## Al3InN4 (P3m1, No. 156)
PBEsol results
remark: without LO-TO splitting
ω_max(Γ): 807 cm^-1

## Al4GaSc3N8 (R-3m, No. 166)
PBEsol results
computed minimum direct band gap: 1.278 eV

## InYN2 (Cm, No. 8), (010) plane strained biaxially by +1.2%
PET-MAD-S 1.6+D3(BJ) (machine-learned potential) results
strain energy per atom: 4.326 meV atom⁻¹
avg. in-plane stress (+ = tension): 4.137 GPa

## Al3PAs2 (I-4m2, No. 119)
r2SCAN results
remark: without LO-TO splitting
ω_max(Γ): 434 cm^-1

## LuLaSi2O7 (C2, No. 5), +6.75% [100]/[010] shear strain
PBE0@PBE results
computed minimum direct band gap: 7.526 eV

## GaCa (Cmcm, No. 63)
PET-OMat-S (machine-learned potential) results
formation enthalpy: -0.46 eV per atom

## ZnCd2MgS4 (P3m1, No. 156)
r2SCAN+D3(BJ) results
conduction-band effective mass: 0.20 m0

## SnSiO3 (Cm, No. 8)
PBEsol results
mean atomic volume: 13.3 A^3/atom